r²SCAN+rVV10 predicts that Co₃WSi₅ in I-4m2 has a formation energy from the elements of -0.33 eV atom⁻¹. LDA predicts that Sc2CoSn in P4/mmm (remark: doubtful) has a maximum site-projected spin moment of 0.000 μ_B. MACE-MPA-0 (machine-learned potential) predicts that Ta5Os in Cmmm has a min. optical phonon freq. at Γ (imag. as negative) of 93.88 1/cm. PET-OMat-S (machine-learned potential) gives SrCaFeGeO6 in P4/nmm an incompressibility of 133 GPa. HSE06 gives NpSi₂ in C2/c (ε_biax = +4.5% in the (001) plane) a net spin moment of 0.00 μB/atom. r²SCAN predicts that Al₂WTi₂ in C2/m (under 15 GPa) has a calculated energy gap of 0.00 eV. r²SCAN gives Sr2Fe3O5 in Cmmm a D(E) averaged from about 0.2 eV below to about 0.2 eV above E_F of 0.205 states/eV per atom, a spin polarisation near the Fermi level of -62.67 % and a maximum site-projected spin moment of 3.503 μ_B. HSE06 predicts that Mg₄CaBaP₄ in Cmmm has a density of 2.917 g/cc, an average nearest-neighbor distance ⟨d_NN⟩ of 2.740 Å, a lattice parameter along the a axis of 5.880 Å, a lattice parameter b of 13.14 Å, a c-axis length of 5.873 Å and a mean P-site bond distance (CN = 4) of 2.569 Å. r²SCAN gives ScTi2N3 in P-3m1 (remark: doubtful) a formation energy from the elements of -2.04 eV atom⁻¹. EAM (force field) predicts that NiFeAg₂Co₆ in Amm2 has an incompressibility of 150 GPa. PBEsol predicts that MnCu3 in Pm-3m (remark: not the ground state) has an incompressibility of 146 GPa. r²SCAN predicts that Ag2UO4 in I4/mmm has a volume of 15.4 Å3/atom.